Computed values

[HISS] CaIrB (#12), (110) facet, 10.9-Å-thick slab: vacuum work function = 3.7 eV